Simulation summary

When Cu₅S₄ (space group #121) is calculated with r²SCAN, the imaginary part of the interband dielectric function at 0.5 eV is 44, the imaginary part of the interband dielectric function at 0.75 eV is 12, the imaginary part of the interband dielectric function at 1 eV is 4.8, the imaginary part of the interband dielectric function at 1.25 eV is 2.7, the imaginary part of the interband dielectric function at 1.5 eV is 1.5 and the imaginary part of the interband dielectric function at 2 eV is 0.68.

When NaHg₆In (space group #65) is calculated with r²SCAN, the imaginary part of the interband dielectric function at 3 eV is 11 and the imaginary part of the interband dielectric function at 5 eV is 2.1.

When Y₆P₂Te₃S (space group #12) is calculated with r2SCAN+rVV10, the imaginary part of the interband dielectric function at 3 eV is 4.9 and the imaginary part of the interband dielectric function at 5 eV is 9.1.

When La2NiAu3Sn4 (space group P-4m2) is calculated with r²SCAN, the imaginary part of the interband dielectric function at 3 eV is 14 and the imaginary part of the interband dielectric function at 5 eV is 7.8.

We ran r2SCAN+rVV10 on Y5Si2Bi2 (space group Cmce) and found that its imaginary part of the interband dielectric function at 3 eV is 10 and its imaginary part of the interband dielectric function at 5 eV is 9.7.

When Sr₂ScRh₄Sb₃ (space group #115) is calculated with r²SCAN, the imaginary part of the interband dielectric function at 0.5 eV is 54, the imaginary part of the interband dielectric function at 0.75 eV is 39, the imaginary part of the interband dielectric function at 1 eV is 28, the imaginary part of the interband dielectric function at 1.25 eV is 17, the imaginary part of the interband dielectric function at 1.5 eV is 15 and the imaginary part of the interband dielectric function at 2 eV is 11.

We ran r²SCAN on ScMgAg₄ (space group #12) and found that its imaginary part of the interband dielectric function at 3 eV is 13 and its imaginary part of the interband dielectric function at 5 eV is 5.1.

When Fe2CuAl2 (space group R-3m) is calculated with r²SCAN, the imaginary part of the interband dielectric function at 0.5 eV is 60, the imaginary part of the interband dielectric function at 0.75 eV is 40, the imaginary part of the interband dielectric function at 1 eV is 32, the imaginary part of the interband dielectric function at 1.25 eV is 35, the imaginary part of the interband dielectric function at 1.5 eV is 30 and the imaginary part of the interband dielectric function at 2 eV is 22.

When WRu₃ (space group #221) is calculated with r²SCAN, the imaginary part of the interband dielectric function at 0.5 eV is 86, the imaginary part of the interband dielectric function at 0.75 eV is 48, the imaginary part of the interband dielectric function at 1 eV is 63, the imaginary part of the interband dielectric function at 1.25 eV is 48, the imaginary part of the interband dielectric function at 1.5 eV is 56 and the imaginary part of the interband dielectric function at 2 eV is 37.

When SrRu₂Al₁₀ (space group #63) is calculated with r²SCAN, the imaginary part of the interband dielectric function at 0.5 eV is 48, the imaginary part of the interband dielectric function at 0.75 eV is 35, the imaginary part of the interband dielectric function at 1 eV is 26, the imaginary part of the interband dielectric function at 1.25 eV is 23, the imaginary part of the interband dielectric function at 1.5 eV is 23 and the imaginary part of the interband dielectric function at 2 eV is 31.

When AuInGa₄ (space group #12) is calculated with r²SCAN, the imaginary part of the interband dielectric function at 0.5 eV is 191, the imaginary part of the interband dielectric function at 0.75 eV is 116, the imaginary part of the interband dielectric function at 1 eV is 85, the imaginary part of the interband dielectric function at 1.25 eV is 60, the imaginary part of the interband dielectric function at 1.5 eV is 45 and the imaginary part of the interband dielectric function at 2 eV is 24.

We ran r²SCAN on RuPtGa₂ (space group #123) and found that its imaginary part of the interband dielectric function at 3 eV is 15 and its imaginary part of the interband dielectric function at 5 eV is 9.1.

When Pr₂Cu₂Cd (space group #12) is calculated with r²SCAN, the imaginary part of the interband dielectric function at 0.5 eV is 80, the imaginary part of the interband dielectric function at 0.75 eV is 59, the imaginary part of the interband dielectric function at 1 eV is 34, the imaginary part of the interband dielectric function at 1.25 eV is 28, the imaginary part of the interband dielectric function at 1.5 eV is 21 and the imaginary part of the interband dielectric function at 2 eV is 12.

When Ba₂Pt₆SiSb (space group #12) is calculated with r²SCAN, the imaginary part of the interband dielectric function at 0.5 eV is 44, the imaginary part of the interband dielectric function at 0.75 eV is 33, the imaginary part of the interband dielectric function at 1 eV is 26, the imaginary part of the interband dielectric function at 1.25 eV is 23, the imaginary part of the interband dielectric function at 1.5 eV is 21 and the imaginary part of the interband dielectric function at 2 eV is 20.

We ran r²SCAN on NbRuPd (space group #12) and found that its imaginary part of the interband dielectric function at 3 eV is 30 and its imaginary part of the interband dielectric function at 5 eV is 10.

When Ag₂Sn₃Se₆ (space group #12) is calculated with r²SCAN, the imaginary part of the interband dielectric function at 3 eV is 8.7 and the imaginary part of the interband dielectric function at 5 eV is 11.